Simulation summary

[r2SCAN meta-GGA] monoclinic HfSc5N6 (C2/m): D_calc = 5.93 g cm⁻³, energy relative to competing phases = -12 meV per atom, E_coh = 6.80 eV atom⁻¹, N(EF) = 0.13 per eV per atom
[r2SCAN meta-GGA] Hf2Mn (Fd-3m): D_calc = 11.91 g cm⁻³, energy relative to competing phases = 37 meV per atom, E_coh = 5.38 eV atom⁻¹, N(EF) = 0.71 per eV per atom
[r2SCAN+rVV10] hexagonal In4RhNiTm3 (P-6): D_calc = 9.91 g cm⁻³, energy relative to competing phases = 25 meV per atom, N(EF) = 0.44 per eV per atom
[r2SCAN+rVV10] orthorhombic CoSc3C4 (Immm): D_calc = 4.57 g cm⁻³, energy relative to competing phases = -57 meV per atom, E_coh = 6.62 eV atom⁻¹, N(EF) = 0.26 per eV per atom
[r2SCAN meta-GGA] monoclinic ZrCd2O4 (C2/m): D_calc = 6.59 g cm⁻³, energy relative to competing phases = 101 meV per atom, E_coh = 4.96 eV atom⁻¹
[r2SCAN+rVV10] orthorhombic YAsTe (Pnma): D_calc = 6.41 g cm⁻³, energy relative to competing phases = -44 meV per atom, E_coh = 4.68 eV atom⁻¹
[r2SCAN meta-GGA] monoclinic FeK3O3 (C2/m): D_calc = 2.96 g cm⁻³, energy relative to competing phases = 11 meV per atom, E_coh = 3.87 eV atom⁻¹
[r2SCAN+rVV10] orthorhombic Sr2OI2 (Ibam): D_calc = 4.71 g cm⁻³, energy relative to competing phases = -10 meV per atom, E_coh = 4.33 eV atom⁻¹
[r2SCAN meta-GGA] tetragonal CuGdSb2 (P4/nmm): D_calc = 8.31 g cm⁻³, energy relative to competing phases = -7 meV per atom, E_coh = 3.95 eV atom⁻¹, N(EF) = 0.31 per eV per atom
[r2SCAN meta-GGA] HfTe5 (Cmcm): D_calc = 6.39 g cm⁻³, energy relative to competing phases = -22 meV per atom, E_coh = 3.48 eV atom⁻¹, N(EF) = 0.03 per eV per atom; vs experimental value: density 6.858 g/cm³ (X-ray lattice constants)
[r2SCAN meta-GGA] Pb3CrO6 (Cmc21): D_calc = 7.37 g cm⁻³, energy relative to competing phases = 20 meV per atom, E_coh = 4.46 eV atom⁻¹
[r2SCAN+rVV10] karrooite (MgTi2O5) (Cmcm): D_calc = 3.68 g cm⁻³, energy relative to competing phases = 8 meV per atom, E_coh = 6.55 eV atom⁻¹; vs experimental value: density 3.58 g/cm³